DFT results

Q: What does r²SCAN give for CuPd (Pm-3m) (in tension along [100], other stresses relaxed)?
A: The spacing of the Cu-Cu neighbours stretched most by the load at 0% strain in tension is 2.980 angstrom, the spacing of the Cu-Cu neighbours stretched most by the load at 1% strain in tension is 3.010 angstrom and the spacing of the Cu-Cu neighbours stretched most by the load at 2.5% strain in tension is 3.054 angstrom.